Calculated properties

Calculations on substitutional Zr on the Y site in monoclinic Cs<sub>3</sub>Y(PO<sub>4</sub>)<sub>2</sub> (No. 4) (Wyckoff site 2a, (x, y, z) = (0.16, 0.15, 0.66), atomic chemical potentials minimizing the defect formation energy) with r2SCAN with HSE06 band edges yield a formation energy with the Fermi level at midgap of -0.60 eV. Calculations on substitutional Mg on the Li site in orthorhombic Li<sub>4</sub>Ca(BO<sub>3</sub>)<sub>2</sub> (No. 58) (at (0.17, 0.45, 0), Wyckoff 4g, synthesis conditions most conducive to this defect) with r2SCAN with HSE06 band edges (remark: further charges may be stable) yield a formation energy with the Fermi level at midgap of -0.31 eV. With r2SCAN with HSE06 band edges, we obtain for S on P's site in wurtzite BP (P63mc) (in the growth that favours it most) (remark: further charges may be stable) a formation energy with the Fermi level at midgap of 1.49 eV. Calculations on interstitial N in MgSnN2 (Pna21) (in equilibrium with the phases into which the crystal would decompose) with r2SCAN with HSE06 band edges (remark: further charges may be stable) yield a formation energy with the Fermi level at midgap of 3.17 eV.